Computed values

optB88-vdW on rev-vdW-DF2 geometries predicts that an ordered monolayer of the thiol C10H5F17S (R-SH → RS* + ½ H2, R = 1H,1H,2H,2H-perfluorodecyl) on clean W(110) single-crystal surface (grafting density 2.83 molecules/nm², 1 per simulation cell) (remark: not checked against measurements; noisy by about 0.05 eV) has a bare-substrate work function of 5.08 eV.
optB88-vdW on rev-vdW-DF2 geometries predicts that an ordered monolayer of the phosphonic acid C12H11O3P (R-PO(OH)2 → RPO3H* + ½ H2, R = biphenyl-4-yl) on clean Ru(0001) single-crystal surface (grafting density 3.17 molecules/nm², 1 per simulation cell) (remark: not checked against measurements; noisy by about 0.05 eV) has a bare-substrate work function of 5.32 eV.
optB88-vdW on rev-vdW-DF2 geometries predicts that an ordered monolayer of the phosphonic acid C10H6F17O3P (R-PO(OH)2 → RPO3H* + ½ H2, R = 1H,1H,2H,2H-perfluorodecyl) on clean Ag(111) single-crystal surface (grafting density 2.78 molecules/nm², 1 per simulation cell) (remark: not checked against measurements; noisy by about 0.05 eV) has a bare-substrate work function of 4.79 eV.
BEEF-vdW on rev-vdW-DF2 geometries gives an ordered monolayer of the thiol C6H5F9S (R-SH → RS* + ½ H2, R = 1H,1H,2H,2H-perfluorohexyl) on clean Cu(111) single-crystal surface (grafting density 3.04 molecules/nm², 1 per simulation cell) (remark: not checked against measurements) a bare-substrate work function of 4.97 eV.
BEEF-vdW on rev-vdW-DF2 geometries predicts that an ordered monolayer of the carboxylic acid C19H38O2 (R-COOH → RCOO* + ½ H2, R = octadecyl) on clean Ta(110) single-crystal surface (grafting density 4.35 molecules/nm², 1 per simulation cell) (remark: not checked against measurements) has a bare-substrate work function of 5.01 eV.
optB88-vdW on rev-vdW-DF2 geometries gives an ordered monolayer of the carboxylic acid C13H26O2 (R-COOH → RCOO* + ½ H2, R = dodecyl) on clean Au(111) single-crystal surface (grafting density 3.92 molecules/nm², 2 per simulation cell) (remark: not checked against measurements; noisy by about 0.05 eV; without the herringbone reconstruction) a bare-substrate work function of 5.50 eV.
optB88-vdW on rev-vdW-DF2 geometries gives an ordered monolayer of the carboxylic acid C12H24O3 (R-COOH → RCOO* + ½ H2, R = 11-hydroxyundecyl) on clean Mo(110) single-crystal surface (grafting density 4.77 molecules/nm², 1 per simulation cell) (remark: not checked against measurements; noisy by about 0.05 eV) a bare-substrate work function of 4.85 eV.
optB88-vdW on rev-vdW-DF2 geometries predicts that an ordered monolayer of the carboxylic acid C13H26O2 (R-COOH → RCOO* + ½ H2, R = dodecyl) on bare TiN(100) (3.74 molecules per nm², 1 per cell) (remark: not checked against measurements; noisy by about 0.05 eV) has a bare-substrate work function of 3.20 eV.